First-principles data

## Mo in Im-3m, +0.5% uniaxial strain along [110]
spline MEAM (force field) results
strain-induced change in total energy: 0.336 meV/atom
uniaxial stress (tension positive): 1.363 GPa

## strontium peroxide in Cmcm, uniaxially strained by +0.75% along [001]
r²SCAN+D3(BJ) results
strain-induced change in total energy: 0.477 meV/atom
uniaxial stress (tension positive): 1.184 GPa